HfScN in P-6m2 by DFT-HSE06 => elastic constant C33 249.9 GPa, elastic constant C44 57.02 GPa, Poisson's ratio (Hill average) 0.233, longitudinal speed of sound in a polycrystal 5.499 km/s, transverse speed of sound in a polycrystal 3.243 km/s, elastic Debye temperature 429.4 K
LaZn3In in I4mm by DFT-r2SCAN => elastic constant C33 96.91 GPa, elastic constant C44 31.14 GPa, Poisson's ratio (Hill average) 0.300, longitudinal speed of sound in a polycrystal 4.029 km/s, transverse speed of sound in a polycrystal 2.153 km/s, elastic Debye temperature 258.7 K
Ga2Ag2LaSr in P-3m1 by DFT-PBEsol => elastic constant C33 44.16 GPa, elastic constant C44 15.55 GPa, Drude plasma energy (mean over directions) 3.909 eV, Drude plasma energy (in the basal plane) 4.099 eV, Drude plasma energy (along c) 3.498 eV, resistivity times mean free path, ρλ (mean over directions) 13.89 10⁻¹⁶ Ω m²
ordered ZrZnGa0.5Al0.5 in P-6m2 by DFT-PBEsol => elastic constant C33 177.7 GPa, elastic constant C44 103.6 GPa, Drude plasma energy (mean over directions) 3.852 eV, Drude plasma energy (in the basal plane) 2.790 eV, Drude plasma energy (along c) 5.379 eV, resistivity times mean free path, ρλ (mean over directions) 17.84 10⁻¹⁶ Ω m²
GeSi11 in P3m1 by DFT-PBEsol => elastic constant C33 207.1 GPa, elastic constant C44 46.81 GPa, Poisson's ratio (Hill average) 0.233, Vickers hardness (empirical estimate) 8.989 GPa, longitudinal speed of sound in a polycrystal 8.094 km/s, transverse speed of sound in a polycrystal 4.775 km/s
BiNaF6 in R-3 by DFT-PBEsol => elastic constant C33 22.32 GPa, elastic constant C44 14.11 GPa, Poisson's ratio (Hill average) 0.134, longitudinal speed of sound in a polycrystal 1.964 km/s, transverse speed of sound in a polycrystal 1.278 km/s, elastic Debye temperature 163.8 K
TiV2SiC4 in P3m1 by DFT-HSE06 => elastic constant C33 347.7 GPa, elastic constant C44 64.35 GPa, Poisson's ratio (Hill average) 0.322, longitudinal speed of sound in a polycrystal 8.887 km/s, transverse speed of sound in a polycrystal 4.551 km/s, elastic Debye temperature 675.5 K
Hf2NbSiC4 in P3m1 by DFT-PBEsol => elastic constant C33 308.7 GPa, elastic constant C44 36.99 GPa, Poisson's ratio (Hill average) 0.353, longitudinal speed of sound in a polycrystal 5.616 km/s, transverse speed of sound in a polycrystal 2.676 km/s, elastic Debye temperature 373.4 K
Ga2Al3As4Sb in R3m by DFT-PBEsol => elastic constant C33 133.2 GPa, elastic constant C44 32.57 GPa, Poisson's ratio (Hill average) 0.260, Vickers hardness (empirical estimate) 5.661 GPa, longitudinal speed of sound in a polycrystal 5.101 km/s, transverse speed of sound in a polycrystal 2.904 km/s
BeCu2 in I4/mmm by DFT-PBEsol => elastic constant C33 210.5 GPa, elastic constant C44 123.8 GPa, Drude plasma energy (mean over directions) 8.546 eV, Drude plasma energy (in the basal plane) 8.927 eV, Drude plasma energy (along c) 7.727 eV, resistivity times mean free path, ρλ (mean over directions) 7.152 10⁻¹⁶ Ω m²
SiGe4C in P3m1 by HSEsol => elastic constant C33 238.9 GPa, elastic constant C44 61.79 GPa, Poisson's ratio (Hill average) 0.235, Vickers hardness (empirical estimate) 9.654 GPa, longitudinal speed of sound in a polycrystal 6.067 km/s, transverse speed of sound in a polycrystal 3.573 km/s
ordered BaGe1.5Si0.5 in P-6m2 by DFT-PBEsol => elastic constant C33 73.51 GPa, elastic constant C44 37.22 GPa, Drude plasma energy (mean over directions) 4.042 eV, Drude plasma energy (in the basal plane) 4.503 eV, Drude plasma energy (along c) 2.911 eV, resistivity times mean free path, ρλ (mean over directions) 20.18 10⁻¹⁶ Ω m²
ordered Ta2Ga0.5Al0.5C in P-6m2 by DFT-PBEsol => elastic constant C33 339.9 GPa, elastic constant C44 159.4 GPa, Poisson's ratio (Hill average) 0.242, longitudinal speed of sound in a polycrystal 5.513 km/s, transverse speed of sound in a polycrystal 3.215 km/s, elastic Debye temperature 440.1 K
ZnCu4S4Te in I-4 by DFT-PBEsol => elastic constant C33 96.21 GPa, elastic constant C44 23.98 GPa, Poisson's ratio (Hill average) 0.422, longitudinal speed of sound in a polycrystal 4.510 km/s, transverse speed of sound in a polycrystal 1.657 km/s, elastic Debye temperature 211.4 K
LaScPt2Ge2 in P-3m1 by DFT-HSE06 => elastic constant C33 172.4 GPa, elastic constant C44 48.62 GPa, Poisson's ratio (Hill average) 0.297, longitudinal speed of sound in a polycrystal 4.463 km/s, transverse speed of sound in a polycrystal 2.398 km/s, elastic Debye temperature 294.7 K
In2SiSTe2 in P3m1 by DFT-HSE06 => elastic constant C33 17.57 GPa, elastic constant C44 12.92 GPa, Poisson's ratio (Hill average) 0.284, longitudinal speed of sound in a polycrystal 2.731 km/s, transverse speed of sound in a polycrystal 1.501 km/s, elastic Debye temperature 166.3 K